| Crystal | Symmetry | Case | Method | Remark | Result |
|---|---|---|---|---|---|
| silicon carbide (SiC) | P6_3mc, hexagonal | Si-site Sc impurity at the basal 90° Shockley partial dislocation with C core, 4H polytype, Burgers vector 1/3⟨1-100⟩, line along ⟨11-20⟩, glide plane (0001), core structure: glide set, with the double-period reconstruction, one defect per 12.3 Å of line | HSE06 on r2SCAN geometries | the same calculation in r2SCAN missed its lab check in Si | segregation energy to the dislocation with EF at VBM + 0.49 eV, sign chosen so that positive means attraction 1.88 eV; segregation energy to the dislocation with EF at VBM + 2.91 eV, sign chosen so that positive means attraction 1.21 eV |
| Si | Fd-3m | interstitial He at the perfect 60° dislocation, Burgers vector 1/2⟨110⟩, line along ⟨110⟩, glide plane (111), core structure: glide set, with a 5/7 ring and its core atoms paired along the line, one defect per 15.4 Å of line | HSE06 on r2SCAN geometries | the same calculation in r2SCAN missed its lab check | segregation energy to the dislocation with EF at VBM + 0.23 eV, sign chosen so that positive means attraction 0.76 eV; segregation energy to the dislocation with EF at VBM + 0.73 eV, sign chosen so that positive means attraction 0.76 eV |